Compound	Space group	Case	measured	Method	Result
tetragonal ordered Zr0.25Ti0.75Ag	P4mm	-	-	TM	density of electronic states g(E) within roughly 0.2 eV on either side of the Fermi level 0.615 states/eV per atom
ScRhSe	F-43m	-	-	SCAN+rVV10	formation energy per atom -1.16 eV per atom
tetragonal IrBa2O4	I4/mmm	+2.4% shear strain between [100] and [001]	-	r2SCAN	average nearest-neighbor distance 2.214 Å; shortest bond length from O to its first coordination sphere 2.005 Å; longest center-to-vertex distance in the O coordination polyhedron 2.060 Å
post-perovskite calcium metastannate	-	-1% uniaxial strain along [100]	unstrained CaSnO3 (Pnma): static permittivity 14 (ceramic)	r2SCAN	static relative permittivity 12.3